PBEsol gives Ca<sub>3</sub>Tl<sub>4</sub>Al<sub>2</sub> [C2/m] an average first-shell bond length around the Tl site of 2.972 Å.